[DFT (r2SCAN)] tetragonal Os2BeSi2 (I4/mmm, No. 139): average volume per atom = 12.2 Å³/atom
[VASP (PBEsol)] GaAs doped to 10^16.6 cm⁻³ with zinc, grown at 600 °C in 10^−1 bar of hydrogen with the anion chemical potential a fraction 0.5 of the way from the anion-poor to the anion-rich limit, and subsequently annealed at 450 °C (remark: an upper limit): log₁₀ of the charge carried by compensating defects in e per cm³ = 12
[r²SCAN+rVV10] BaSeS (C2/m), (001) surface: surface energy γ = 0.20 J/m²
[DFT (r2SCAN)] tetragonal La2ThGe2 (100) surface (P4/mbm, No. 127): surface energy γ = 1.07 J/m²
[r²SCAN+rVV10] AcTaO4 (Cmc21): average volume per atom = 14.1 Å³/atom
[DFT (r2SCAN)] YPdGe2 (Immm), (001) surface: surface energy γ = 1.09 J/m²
[r²SCAN+D4] orthorhombic ThTeF2 (Pmc21, No. 26): calculated bandgap energy = 0.50 eV
[DFT (r2SCAN)] rhombohedral NiInSn (R-3m, No. 166): average volume per atom = 19.6 Å³/atom
[r²SCAN+rVV10] monoclinic pertechnetyl fluoride (TcO3F) (P21, No. 4): enthalpy of formation = -1.57 eV atom⁻¹
[r²SCAN+rVV10] monoclinic Zn2P2SeS5 (001) surface (P21/m, No. 11), against: water: depth of the valence band maximum below the vacuum level in semilocal DFT = 6.06 eV, semilocal electron affinity χ = E_vac − E_C = 3.66 eV
[r²SCAN+rVV10] Ag2Hg2Cd (P-3m1): average volume per atom = 19.7 Å³/atom
[hybrid DFT (HSE06)] tetragonal RaSeS (P4/mmm, No. 123): calculated bandgap energy = 2.01 eV
[DFT (r2SCAN)] orthorhombic zinc sulfate (ZnSO4) (Cmcm, No. 63): r2SCAN electronic dielectric constant = 2.91
[r²SCAN+rVV10] monoclinic YCCl (C2/m, No. 12): density = 3.82 g/cm3, ΔE vs. competing phases = 17 meV/atom, E_coh per atom = 6.00 eV atom⁻¹, N(E_F) = 0.24 per eV per atom
[DFT (r2SCAN)] monoclinic magnesium pyrovanadate (Mg2V2O7) (C2/m, No. 12): self-trapping energy of the electron polaron = 0.72 eV, electron polaron level below the CBM = 1.65 eV
[DFT (r2SCAN)] TmCuPb (F-43m): enthalpy of formation = -0.51 eV atom⁻¹
[HSE with spin-orbit coupling, exact exchange interpolated by composition] +0.7%-strained AlIn3Sb4: height of the lowest side valley (X or L) = 0.391 eV
[HSE (25% exact exchange in Si, 33% in Ge) defect energies with mass action] Si, doped with 10^17.25 cm⁻³ In, grown at 1160 °C: decimal logarithm of the hole number density per cubic centimetre = 16.87
[DFT (r2SCAN)] trigonal Cs2Pd2Pt (0001) surface (P-3m1, No. 164): work function = 1.84 eV
[r²SCAN+rVV10, with faces that a learned potential relaxed and DFT didn't] rhombohedral CaSn2P2 (R-3m, No. 166): E_f (5 nm NP, from slabs relaxed by MLIP, not DFT) = -0.515 eV atom⁻¹
[HSE06 with PBE spin-orbit shift and PBE potential alignment] MgZnCd2Se4 on GaInAs2 at +0.9% strain, cation first (remark: positive if it keeps its carrier in the second material): valence band offset = 1.52 eV
[r²SCAN+rVV10] α-lead dioxide (Pbcn, No. 60): density = 9.79 g/cm3, ΔE vs. competing phases = -57 meV/atom, E_coh per atom = 3.96 eV atom⁻¹; vs lab value: density = 9.8 g/cm³ (α, columbite, X-ray density); PbO2 (P42/mnm): cohesive energy = 232 kcal/mol, or 3.35 eV per atom
[DFT (r2SCAN)] tetragonal CaBiO2Br (I4mm, No. 107): density = 6.06 g/cm3, E_coh per atom = 4.39 eV atom⁻¹
[PBE bands matched to HSE06, with golden-rule ionisation and PBE phonon scattering in an energy-diffusion equation] 0.65 µm of Al3GaSb4, doped to 1e15 cm⁻³: electric field at α_p = 10⁴ cm⁻¹ = 0.280 MV/cm
[r²SCAN+rVV10] tetragonal Cs3Rh4Zn2As6 (001) surface (I4/mmm, No. 139), same orientation, cut at a different position: surface energy γ = 0.55 J/m²
[r²SCAN+rVV10] MgGa2Se4 (P-42m), (100) surface, atoms: as cut: depth of the valence band maximum below the vacuum level in semilocal DFT = 5.73 eV, semilocal electron affinity χ = E_vac − E_C = 3.88 eV
[optB86b-vdW] Tl3GaS3 (C2/c): density = 7.02 g/cm3, ΔE vs. competing phases = 15 meV/atom
[DFT (r2SCAN)] orthorhombic Sr5NiPd3Cu (Cmc21, No. 36): enthalpy of formation = -0.36 eV atom⁻¹
[DFT (r2SCAN)] trigonal KHf2N3 (P-3m1, No. 164): average surface energy of the equilibrium crystal shape = 1.07 J/m², dominant facet family's share of the equilibrium crystal shape (ECS) area = 62 %, Wulff shape flatness = 1.55, particle elongation (Gibbs–Wulff construction) = 1, sphericity (Wulff construction) = 0.83, formation energy of a 5-nanometer particle = -1.476 eV atom⁻¹
[DFT (r2SCAN)] SmPtAgSn2 (P4/nmm): enthalpy of formation = -0.68 eV atom⁻¹
[DFT (r2SCAN)] tetragonal La3Ta2N6 (101) surface (I4/mmm, No. 139): work function = 2.45 eV
[DFT (r2SCAN)] K2PtCl6-type rubidium hexachlorotellurate: density = 3.10 g/cm3, ΔE vs. competing phases = -76 meV/atom, E_coh per atom = 2.77 eV atom⁻¹; vs lab value: density = 3.146 g/cm³